{"formula": "4H-SiC(0001), with one H on each top Si atom, after replacing 9.2 H per nm² by Br", "case": "0.98 nm² cell", "xc": "r2SCAN+rVV10", "remark": "a rebuilt layer, which a real surface needn't reach; from a provisional projection; on the hexagonally stacked one of this polytype's two terraces", "initial mean ICOHP of intact Si–C backbonds, surface Si later bonded to 1 added Br [eV]": -7.02, "⟨ICOHP⟩ of intact Si–C backbonds, after modification, surface Si with 1 added Br [eV]": -7.05}